Simulation summary

Zn0.75Fe0.25Cr2O4 (space group Fd-3m), random solid solution by r2SCAN+U => mean abs. μ_spin in Fe spheres 3.32 Bohr magnetons, mean abs. μ_spin in Cr spheres 2.43 Bohr magnetons